DFT results

r2SCAN meta-GGA run on rhombohedral RbTlS [R3m, No. 160], point defect H_i^{×}, 36-site supercell, all Δμ = 0 relative to the elemental phases finished: formation energy E_f = 1.41 eV
PET-OMat-S (machine-learned potential) run on orthorhombic HfTi2AlN [Cmcm, No. 63], point defect V_Ti^{×}, 30-site supercell, all Δμ = 0 relative to the elemental phases finished: formation energy E_f = 3.31 eV
BEEF-vdW run on monoclinic Co2Ni2Si3Ge5 [Cm, No. 8], point defect V_Si^{×} (site 3 of 3), 36-site supercell, all Δμ = 0 relative to the elemental phases (remark: doubtful: it includes the strain energy of another functional's geometry) finished: formation energy E_f = 1.40 eV
DFT (PBEsol) run on rhombohedral SrRu2IrGa4 [R-3m, No. 166], point defect Ru_Sr^{×}, 32-site supercell, all Δμ = 0 relative to the elemental phases finished: formation energy E_f = 3.85 eV
r2SCAN meta-GGA run on tetragonal Hf2ZrTiO8 [P-42m, No. 111], point defect V_O^{×} (3-fold site), 24-site supercell, all Δμ = 0 relative to the elemental phases (remark: doubtful) finished: formation energy E_f = 6.44 eV
DFT-LDA run on NaAgO [Cmme], neutral Na vacancy, 24-atom cell, from the pure elements finished: formation energy E_f = 2.86 eV
SevenNet-0 (machine-learned potential) run on tetragonal TaNb2Rh3 [P4/mmm, No. 123], point defect V_Ta^{×}, 24-site supercell, all Δμ = 0 relative to the elemental phases finished: formation energy E_f = 1.72 eV
DFT-LDA run on trigonal Cd4HgZnS6 [P3m1, No. 156], point defect V_S^{×} (site 1 of 6), 36-site supercell, all Δμ = 0 relative to the elemental phases (remark: doubtful: it includes the strain energy of another functional's geometry) finished: formation energy E_f = 3.27 eV
PBEsol+D3 run on monoclinic In2GaAlP4 [Pc, No. 7], point defect In_P^{×} (next to 1 Al, 2 Ga and 1 In), 32-site supercell, all Δμ = 0 relative to the elemental phases (remark: doubtful: it includes the strain energy of another functional's geometry) finished: formation energy E_f = 2.42 eV
optB86b-vdW run on monoclinic Mg2Cd3ZnTe6 [Cm, No. 8], point defect Zn_Mg^{×} (site 2 of 2), 36-site supercell, all Δμ = 0 relative to the elemental phases (remark: doubtful: it includes the strain energy of another functional's geometry) finished: formation energy E_f = 1.01 eV
DFT (PBEsol) run on SrCo6S8 [R-3], neutral S vacancy (4-fold site), 30-atom cell, from the pure elements finished: formation energy E_f = 2.35 eV
MACE-MPA-0 (machine-learned potential) run on La3AlO [Pm-3m], neutral Al-on-La antisite, 40-atom cell, from the pure elements finished: formation energy E_f = 1.37 eV
SOGGA run on tetragonal MnAu5In [P4/mmm, No. 123], point defect V_Mn^{×}, 28-site supercell, all Δμ = 0 relative to the elemental phases (remark: doubtful: it includes the strain energy of another functional's geometry) finished: formation energy E_f = 0.53 eV
vdW-DF3-opt2 run on V10Ge7 [P-31m], neutral Ge interstitial, 34-atom cell, V-rich (remark: doubtful: it includes the strain energy of another functional's geometry) finished: formation energy E_f = 1.61 eV
r2SCAN meta-GGA run on monoclinic Sc3InAl2N6 [Cm, No. 8], point defect Al_Sc^{×} (site 3 of 3), 36-site supercell, all Δμ = 0 relative to the elemental phases finished: formation energy E_f = 1.99 eV
DFT (PBEsol) run on TaV2Mn3 [P4/mmm], neutral Mn-on-V antisite, 24-atom cell, from the pure elements finished: formation energy E_f = 1.05 eV
r2SCAN meta-GGA run on trigonal CdSb2O6 [P-31m, No. 162], point defect V_O^{×}, 27-site supercell, all Δμ = 0 relative to the elemental phases (remark: doubtful: it includes the strain energy of another functional's geometry) finished: formation energy E_f = 3.90 eV
HSE06 hybrid DFT run on Ti4Al3 [Cmmm], neutral Ti vacancy (15-fold site), 28-atom cell, Al-rich (remark: doubtful: it includes the strain energy of another functional's geometry) finished: formation energy E_f = 3.20 eV
r²SCAN+D3(BJ)-ATM run on pyrochlore Hg2Sb2O7, point defect V_O^{×} (2-fold site), 44-site supercell, all Δμ = 0 relative to the elemental phases finished: formation energy E_f = 3.56 eV
DFT (PBEsol) run on hexagonal LaH3O3 [P63/m, No. 176], point defect V_H^{×}, 28-site supercell, all Δμ = 0 relative to the elemental phases finished: formation energy E_f = 2.98 eV
HSE06+D3(BJ) run on Hf2Zr2VS10 [C2/m], neutral S interstitial, 30-atom cell, from the pure elements (remark: doubtful: it includes the strain energy of another functional's geometry) finished: formation energy E_f = 0.97 eV
DFT (PBEsol) run on monoclinic In6GaAlN8 [Cm, No. 8], point defect V_In^{×} (site 6 of 6), 32-site supercell, all Δμ = 0 relative to the elemental phases finished: formation energy E_f = 6.44 eV
DFT (PBEsol) run on tetragonal Ba2Ag4Zn3Ga [P-4m2, No. 115], point defect V_Ag^{×} (site 1 of 3), 30-site supercell, all Δμ = 0 relative to the elemental phases finished: formation energy E_f = 0.64 eV
DFT (PBEsol) run on trigonal Hf6NiSe2 [P31m, No. 157], point defect H_i^{×}, 27-site supercell, all Δμ = 0 relative to the elemental phases finished: formation energy E_f = -0.34 eV